Computed values

r2SCAN+rVV10 gives rhombohedral Mo₂Te₃ in #148 a mean atomic volume of 25.1 Å3/atom. r2SCAN meta-GGA predicts that orthorhombic ScRuIr₅SnB in #44 has a mean atomic volume of 14.4 Å3/atom. r2SCAN+rVV10 gives BBi in C2/m a mean atomic volume of 21.8 Å3/atom. r2SCAN meta-GGA gives trigonal YFePdAs₂ in #156 a mean atomic volume of 19.4 Å3/atom. r2SCAN meta-GGA gives tetragonal Ca₃RuInP₄ in #129 a mean atomic volume of 22.5 Å3/atom. r2SCAN meta-GGA gives monoclinic Na₂HfS₃ in #12 a mean atomic volume of 20.7 Å3/atom. r2SCAN meta-GGA gives orthorhombic YIn₃N₄ in #31 a mean atomic volume of 16.2 Å3/atom. HSE06 hybrid DFT predicts that BaMnFe3O7 in C2 has a mean atomic volume of 13.2 Å3/atom.